Fe$_5$NiRh$_2$ (space group #139) was studied in r²SCAN, where its net magnetization equals 2.24 Bohr magnetons per atom.